the step CHCC* → CH* + C2* on the (001) surface of η2-CuAl (b < c < a) with Al/Cu termination was studied in rev-vdW-DF2 (remark: the surface itself rearranges; a much lower path may exist), where its breaking C–C bond length in the transition state equals 1.93 Å, its absolute value of the transition-state imaginary frequency, frozen slab equals 244 1/cm, its net QTAIM charge on the adsorbate in the transition state equals -3.14 e and its zero-point vibrational energy correction to the forward reaction barrier equals -0.10 eV.